DFT results

r²SCAN gives hexagonal KCrO2 (potassium chromite) (P63/mmc) a lead of parallel spins with both orders on one structure of -16.3 meV per magnetic atom, a change of the lead of parallel spins for each 1% more volume of 2.52 meV per magnetic atom, a size of the moments with parallel spins over that in the opposed order of 1.02, an excess volume of parallel spins over the opposed order of 0.64 %, a size of the change in the lead of parallel spins for 1% more volume of 2.52 meV per magnetic atom and a size of the change of volume that would bring the two orders level of 4.7 %.
the Bethe-Salpeter equation (on r2SCAN's bands) predicts that orthorhombic CuCsO (Cmcm) (gap: HSE06) has a binding energy of the lowest singlet exciton by the Bethe-Salpeter equation of 0.608 eV, a height of the first bright exciton above the lowest singlet of 17 meV, a total oscillator strength of the first bright exciton of 1.46 per nm³, a best-polarised oscillator strength of the first bright exciton of 4.4 per nm³ and a height of the lowest singlet exciton above the lowest triplet of 99.1 meV.
r2SCAN+U gives monoclinic Ga3Fe6Co3O16 (Pm) a density of 5.46 g/cm³ and an energy above competing phases of 28 meV/atom.
r²SCAN gives hexagonal Sn3Pd2CoY3 (P-62m) a density of 7.90 g/cm³, an energy above competing phases of 25 meV/atom, a cohesive energy of 4.72 eV/atom and a states at Fermi level of 0.46 per eV per atom.